| Compound | Symmetry | System | Functional | Remark | Result |
|---|---|---|---|---|---|
| monoclinic HfO2 | P21/c | La on Hf's site next to interstitial Cu, charge 0 | DFT-r2SCAN | - | Bader charge of O (mean over 2 atoms 1.6 Å from the defect's centre) -1.29 e; Bader charge of O (one atom 2.4 Å from the defect's centre) -1.29 e; Bader charge of O (one atom 2.6 Å from the defect's centre) -1.35 e; Bader charge of O (one atom 2.7 Å from the defect's centre) -1.35 e; Bader charge of Hf (one atom 2.7 Å from the defect's centre) 2.61 e; Bader charge of Hf (one atom 2.8 Å from the defect's centre) 2.60 e |
| monoclinic Ga2O3 | - | Be_Ga–Hf_Ga, charge 0, on the Ga site with 6 O at 1.94 to 2.08 Å and the Ga site with 4 O at 1.84 to 1.87 Å, atom: O with 1 Be at 1.73 Å, 1 Ga at 1.97 Å and 1 Hf at 1.97 Å, 1.7 Å from the defect | DFT-r2SCAN | - | Bader charge of O (ground state) -1.38 e; change in the Bader charge of O (from the perfect crystal) -0.08 e |
| hydroxylated (-111) face of monoclinic-phase ZrO2 bearing 4.5 bridging OH groups per square nanometer | - | surface O atom (bonded to H and Zr, and to Zr of the adsorbate; 0.2 Å above the adsorbate-free surface's top heavy atom) beside intact adsorbed Zr(NMe2)4, surface coverage 0.75 nm⁻² | r2SCAN on r2SCAN+rVV10 geometries | a bond of the surface opens | Bader charge of O (ground state) -1.33 e; Bader charge of O (with the core hole, counting its charge) -0.85 e |
| OH-terminated α-cristobalite SiO2(101) bearing 4.9 single Si–OH groups per square nanometer | - | O atom (in H5O3Si2; bonded to 2 O) of the adsorbed product of the step O-SiH2(SiH3)* + O3 → O-SiH(SiH3)(OOOH)* (earlier: Si3H8 binds at O-H and loses SiH3 as SiH4), surface coverage 0.61 nm⁻² | r2SCAN on r2SCAN+rVV10 geometries | the product may have lower forms | Bader charge of O (ground state) -0.03 e |
| chlorinated α-Al2O3(0001) (5.1 terminal Cl/nm², 5.1 bridging OH/nm²) | - | surface O atom (bonded to 2 Al, and to Si of the adsorbate; 2.0 Å below the adsorbate-free surface's top heavy atom) beside the adsorbed product of the step O-H* + SiH(NMe2)3 → O-SiH(NMe2)2* + HNMe2, surface coverage 0.73 nm⁻² | r2SCAN on r2SCAN+rVV10 geometries | the product may have lower forms | Bader charge of O (ground state) -1.67 e; Bader charge of O (with the core hole, counting its charge) -0.97 e |